Simulation summary

1. Gd3GaO6 [Cm]: mBEEF largest spin moment on one atom 6.827 μB
2. SrTiF$_5$ (strontium titanium fluoride) [No. 15], under an applied pressure of 6 GPa: AM05 largest spin moment on one atom 0.904 μB